Relaxed structures from a DFT study of a vacancy of S next to interstitial H in MoS2 (P63/mmc); 2H polytype, at the measured lattice

They can include metastable forms, forms that only their symmetry keeps from distorting, and reference structures, such as a clean host or a free molecule. Many lattices were held, and may come from another functional. Learned potentials proposed many of the starting structures, and made any amorphous part.

A supercell with the defect (1 H, 24 Mo and 47 S atoms, charge +1), relaxed in r2SCAN:
72
Lattice="0 10.9777 0 9.507 -5.4889 0 -3.169 0 -12.324" pbc="T T T"
S 3.165 -1.832 -10.768
S 6.341 -1.807 -10.794
S -1.576 0.91 -10.804
S 1.558 0.91 -10.804
S 4.74 0.915 -10.769
S -0.008 3.658 -10.841
S 3.149 3.683 -10.793
S 6.323 3.658 -10.768
S -1.608 6.385 -10.795
S 1.591 6.384 -10.794
S 4.749 6.404 -10.768
S -0.009 9.143 -10.777
Mo -0.009 1.856 -9.274
Mo -1.557 4.558 -9.259
Mo 1.538 4.557 -9.258
Mo 6.36 -3.642 -9.241
Mo 1.572 -0.91 -9.221
Mo 4.752 -0.915 -9.215
Mo 3.128 1.846 -9.241
Mo 6.329 1.822 -9.216
Mo 4.736 4.575 -9.214
Mo -0.009 7.291 -9.241
Mo 3.159 7.311 -9.215
Mo -1.591 10.068 -9.221
H -0.009 3.638 -8.278
S 3.16 -1.829 -7.667
S 6.387 -1.826 -7.687
S 4.721 0.927 -7.675
S -1.559 0.956 -7.69
S 1.542 0.957 -7.69
S 3.102 3.662 -7.687
S 6.33 3.66 -7.667
S -1.565 6.355 -7.688
S 1.547 6.355 -7.688
S 4.769 6.417 -7.674
S -0.009 9.13 -7.679
S 6.336 -3.646 -4.64
S 1.58 -0.899 -4.642
S 4.752 -0.904 -4.641
S 7.923 -0.907 -4.638
S -0.004 1.848 -4.637
S 3.163 1.842 -4.64
S 6.336 1.84 -4.642
S 1.575 4.583 -4.638
S 4.747 4.585 -4.642
S 7.919 4.589 -4.643
S -0.004 7.329 -4.641
S 3.163 7.329 -4.642
Mo 7.919 -4.561 -3.087
Mo 3.165 -1.817 -3.091
Mo 6.335 -1.817 -3.087
Mo 1.581 0.928 -3.086
Mo 4.751 0.927 -3.09
Mo 7.92 0.926 -3.088
Mo -0.004 3.671 -3.079
Mo 3.164 3.672 -3.088
Mo 6.336 3.671 -3.092
Mo 1.58 6.415 -3.088
Mo 4.75 6.416 -3.091
Mo -0.004 9.16 -3.091
S 6.333 -3.648 -1.534
S 1.58 -0.904 -1.536
S 4.748 -0.903 -1.536
S 7.916 -0.901 -1.53
S -0.006 1.84 -1.53
S 3.166 1.841 -1.536
S 6.335 1.843 -1.536
S 1.582 4.588 -1.532
S 4.751 4.586 -1.538
S 7.919 4.585 -1.536
S -0.005 7.332 -1.535
S 3.165 7.331 -1.536

A supercell with the defect (1 H, 24 Mo and 47 S atoms, charge +1), relaxed in HSE06:
72
Lattice="0 10.9777 0 9.507 -5.4889 0 -3.169 0 -12.324" pbc="T T T"
S 3.165 -1.832 -10.755
S 6.343 -1.804 -10.779
S -1.57 0.912 -10.787
S 1.552 0.912 -10.787
S 4.739 0.916 -10.756
S -0.009 3.659 -10.817
S 3.146 3.685 -10.778
S 6.324 3.657 -10.755
S -1.609 6.38 -10.779
S 1.591 6.38 -10.778
S 4.75 6.405 -10.755
S -0.009 9.141 -10.763
Mo -0.009 1.857 -9.267
Mo -1.561 4.557 -9.255
Mo 1.542 4.557 -9.254
Mo 6.36 -3.642 -9.243
Mo 1.572 -0.911 -9.223
Mo 4.751 -0.915 -9.218
Mo 3.128 1.846 -9.242
Mo 6.329 1.823 -9.219
Mo 4.737 4.575 -9.217
Mo -0.01 7.288 -9.242
Mo 3.159 7.312 -9.218
Mo -1.591 10.067 -9.223
H -0.011 3.641 -8.269
S 3.159 -1.829 -7.685
S 6.38 -1.828 -7.703
S 4.721 0.927 -7.693
S -1.564 0.952 -7.706
S 1.545 0.952 -7.706
S 3.108 3.66 -7.703
S 6.33 3.659 -7.685
S -1.569 6.359 -7.705
S 1.55 6.359 -7.704
S 4.769 6.416 -7.692
S -0.009 9.128 -7.696
S 6.336 -3.646 -4.625
S 1.58 -0.9 -4.626
S 4.751 -0.903 -4.626
S 7.923 -0.905 -4.623
S -0.004 1.847 -4.622
S 3.163 1.843 -4.625
S 6.336 1.84 -4.626
S 1.576 4.584 -4.623
S 4.748 4.586 -4.626
S 7.919 4.589 -4.626
S -0.004 7.329 -4.625
S 3.163 7.33 -4.626
Mo 7.919 -4.561 -3.087
Mo 3.166 -1.817 -3.091
Mo 6.335 -1.817 -3.088
Mo 1.581 0.928 -3.087
Mo 4.75 0.927 -3.09
Mo 7.92 0.926 -3.088
Mo -0.004 3.672 -3.081
Mo 3.165 3.672 -3.089
Mo 6.335 3.672 -3.091
Mo 1.581 6.416 -3.088
Mo 4.75 6.416 -3.091
Mo -0.003 9.16 -3.09
S 6.333 -3.647 -1.552
S 1.581 -0.904 -1.553
S 4.749 -0.903 -1.553
S 3.166 1.842 -1.553
S 6.334 1.843 -1.553
S 4.751 4.587 -1.554
S 7.919 4.585 -1.553
S -0.004 7.332 -1.552
S 3.165 7.332 -1.553
S 7.916 -0.901 -1.548
S -0.005 1.84 -1.547
S 1.582 4.588 -1.549

A supercell with the defect (1 H, 24 Mo and 47 S atoms, charge +1), relaxed in PBEsol:
72
Lattice="0 10.9777 0 9.507 -5.4889 0 -3.169 0 -12.324" pbc="T T T"
S 3.166 -1.837 -10.764
S 6.341 -1.809 -10.789
S -1.578 0.904 -10.802
S 1.559 0.903 -10.802
S 4.739 0.911 -10.764
S -0.009 3.655 -10.833
S 3.147 3.681 -10.788
S 6.321 3.653 -10.764
S -1.611 6.38 -10.791
S 1.593 6.38 -10.789
S 4.748 6.399 -10.763
S -0.01 9.139 -10.774
Mo -0.01 1.846 -9.275
Mo -1.559 4.557 -9.255
Mo 1.538 4.557 -9.254
Mo 6.36 -3.645 -9.241
Mo 1.572 -0.915 -9.221
Mo 4.75 -0.919 -9.213
Mo 3.126 1.843 -9.241
Mo 6.328 1.819 -9.214
Mo 4.736 4.57 -9.211
Mo -0.011 7.286 -9.242
Mo 3.159 7.308 -9.213
Mo -1.593 10.063 -9.221
H -0.012 3.626 -8.288
S 3.158 -1.832 -7.669
S 6.382 -1.829 -7.69
S -1.561 0.947 -7.694
S 1.541 0.948 -7.694
S 4.717 0.925 -7.677
S 3.105 3.659 -7.69
S 6.33 3.656 -7.669
S -1.568 6.356 -7.691
S 1.547 6.356 -7.69
S 4.771 6.415 -7.676
S -0.01 9.124 -7.683
S 6.337 -3.641 -4.638
S 1.581 -0.894 -4.64
S 4.753 -0.899 -4.64
S 7.922 -0.902 -4.633
S 3.163 1.847 -4.637
S 6.337 1.844 -4.641
S -0.003 1.85 -4.632
S 1.577 4.588 -4.633
S 4.748 4.589 -4.64
S 7.92 4.594 -4.641
S -0.003 7.332 -4.64
S 3.163 7.333 -4.64
Mo 7.92 -4.557 -3.087
Mo 3.166 -1.812 -3.093
Mo 6.336 -1.813 -3.087
Mo 1.582 0.932 -3.086
Mo 4.752 0.932 -3.091
Mo 7.921 0.931 -3.089
Mo -0.003 3.676 -3.08
Mo 3.166 3.676 -3.088
Mo 6.337 3.676 -3.094
Mo 1.581 6.42 -3.088
Mo 4.751 6.42 -3.092
Mo -0.003 9.164 -3.093
S 6.333 -3.644 -1.539
S 1.581 -0.901 -1.542
S 4.748 -0.898 -1.541
S 7.916 -0.897 -1.535
S -0.005 1.844 -1.534
S 3.168 1.845 -1.539
S 6.335 1.848 -1.542
S 1.583 4.592 -1.535
S 4.753 4.591 -1.542
S 7.92 4.588 -1.542
S -0.004 7.337 -1.54
S 3.166 7.336 -1.542

A supercell with the defect (1 H, 24 Mo and 47 S atoms, charge +1), relaxed in RPBE:
72
Lattice="0 10.9777 0 9.507 -5.4889 0 -3.169 0 -12.324" pbc="T T T"
S -0.009 3.656 -10.852
S 3.166 -1.836 -10.778
S 6.34 -1.809 -10.804
S -1.577 0.906 -10.814
S 1.559 0.906 -10.815
S 4.74 0.912 -10.778
S 3.149 3.68 -10.803
S 6.323 3.654 -10.778
S -1.609 6.382 -10.805
S 1.592 6.381 -10.803
S 4.749 6.401 -10.778
S -0.009 9.14 -10.787
Mo -0.01 1.853 -9.273
Mo -1.557 4.554 -9.257
Mo 1.538 4.554 -9.256
Mo 6.361 -3.645 -9.238
Mo 1.572 -0.913 -9.218
Mo 4.752 -0.918 -9.211
Mo 3.127 1.843 -9.238
Mo 6.329 1.819 -9.212
Mo 4.736 4.571 -9.21
Mo -0.01 7.286 -9.239
Mo 3.158 7.308 -9.211
Mo -1.592 10.065 -9.218
H -0.011 3.631 -8.273
S 3.159 -1.831 -7.651
S 6.388 -1.829 -7.671
S 4.72 0.925 -7.66
S -1.558 0.953 -7.675
S 1.54 0.954 -7.675
S 3.101 3.66 -7.671
S 6.33 3.657 -7.651
S -1.565 6.351 -7.672
S 1.547 6.351 -7.672
S 4.77 6.415 -7.659
S -0.009 9.125 -7.665
S 6.336 -3.643 -4.655
S 1.58 -0.896 -4.656
S 4.752 -0.9 -4.656
S 7.924 -0.904 -4.655
S 3.163 1.846 -4.655
S 6.336 1.843 -4.657
S -0.004 1.851 -4.654
S 1.575 4.586 -4.655
S 4.748 4.588 -4.657
S 7.92 4.592 -4.657
S -0.004 7.332 -4.656
S 3.163 7.333 -4.656
Mo 7.92 -4.557 -3.089
Mo 3.166 -1.813 -3.093
Mo 6.336 -1.814 -3.089
Mo 1.581 0.932 -3.089
Mo 4.751 0.93 -3.091
Mo 7.92 0.929 -3.091
Mo -0.004 3.675 -3.083
Mo 3.164 3.676 -3.091
Mo 6.336 3.675 -3.094
Mo 1.58 6.418 -3.091
Mo 4.75 6.419 -3.092
Mo -0.003 9.164 -3.093
S 6.333 -3.644 -1.524
S 1.58 -0.901 -1.526
S 4.749 -0.9 -1.525
S 7.917 -0.899 -1.521
S -0.005 1.844 -1.52
S 3.166 1.845 -1.526
S 6.335 1.846 -1.526
S 1.581 4.591 -1.523
S 4.751 4.589 -1.527
S 7.919 4.588 -1.526
S -0.004 7.335 -1.525
S 3.165 7.334 -1.526
